Calculated properties

rhombohedral ZnIn2S4 [R3m], compare: structure by RPBE against the same structure → RPBE energy above the lower-energy polymorph in the attempt's report 18 meV per atom